At the r²SCAN level, Ge self-diffusion along the Σ9 (221)[1-10] symmetric tilt grain boundary in diamond-cubic Ge (defect charge 0) (remark: not checked against measurements; a filled level lies in the conduction band, so the defect's own charge may not be the cell's) shows a migration barrier of the Ge self-interstitial (along [1-10]) of 0.47 eV.